Calculated properties

[r²SCAN+rVV10] monoclinic Ti2PtNiSi2 (space group No. 11): N(E) within ~0.4 eV of E_F = 0.449 states/eV per atom
[PBE] Bi4Ti3O12 (space group C2/m): hole effective mass m_h* harmonically averaged over directions = 1.671 m_0
[r²SCANh] trigonal GeSi2 (space group No. 156), -2% uniaxial strain parallel to [0001]: calculated energy band gap = 1.01 eV
[PBEsol] diamond-structure Pb (space group No. 227): elastic stiffness c44 = 13.40 GPa, polycrystalline Poisson's ratio ν (Hill average) = 0.369, polycrystalline longitudinal sound velocity = 2.257 km s⁻¹, polycrystalline transverse sound velocity = 1.030 km s⁻¹, θ_D from elastic constants = 100.1 K; vs observed: Pb (Fm-3m): Poisson's ratio = 0.45 (approximate), longitudinal speed of sound = 2050 m/s (293 K, bulk), transverse speed of sound = 0.7 km/s (isotropic), Debye temperature = 88 K (approximate value)
[SevenNet-l3i5 (machine-learned potential)] Na6Se2O8FCl (space group Fm-3m) (remark: without LO-TO splitting): highest optical phonon frequency at Γ = 829 1/cm
[r2SCAN] tetragonal BaSrZr2O6 (space group No. 123), (001) biaxial strain, ε = +2.4%: E_strain = 17.51 meV atom⁻¹, average in-plane stress (tensile positive) = 7.898 GPa
[WC] TiF3, sheet, biaxial in-plane strain ε = -1%: net spin moment = 0.25 μB/atom
[PBE+D3(BJ)] monoclinic AuSbS2 (space group No. 12), at p = 4 GPa (remark: doubtful): mean atomic volume = 19.2 Å³/atom
[PBEsol] orthorhombic TaNbZr2Si4 (space group No. 47), at p = 2.5 GPa: cell length a = 3.683 Å, unit cell dimension b = 4.622 Å, length of lattice vector c = 7.587 Å, crystal density = 7.312 g cm⁻³, average nearest-neighbor distance = 2.619 Å, average distance from the Zr site to its 12 nearest neighbors = 2.894 Å
[PET-OMAD-S (machine-learned potential)] tetragonal CsKMgSe2 (space group No. 115): elastic stiffness c44 = 7.71 GPa, polycrystalline Poisson's ratio ν (Hill average) = 0.334, polycrystalline longitudinal sound velocity = 3.358 km s⁻¹, polycrystalline transverse sound velocity = 1.677 km s⁻¹, θ_D from elastic constants = 174.0 K
[SevenNet-0 (machine-learned potential)] trigonal MoWAl2N4 (space group No. 156), -1.5% uniaxial strain parallel to [0001]: E_strain = 2.164 meV atom⁻¹, stress along the uniaxial loading direction (positive for tension) = -3.853 GPa
[PBE] ScPb2TaO6 (space group Amm2): mean atomic volume = 14.2 Å³/atom
[LAK] monoclinic CdMnSe2 (space group No. 8): calculated energy band gap = 2.10 eV
[PET-OMat-S (machine-learned potential)] orthorhombic RuCo2NiSi8 (space group No. 65) (remark: without LO-TO splitting): highest optical phonon frequency at Γ = 348 1/cm
[PET-OMat-S (machine-learned potential)] In5Ga2P4As3 (space group R3m), +1% biaxial strain in the (11-20) plane: mean atomic volume = 26.6 Å³/atom
[GW (G₀W₀@PBE)] rhombohedral ScInGa2O6 (space group No. 146): calculated energy band gap = 3.99 eV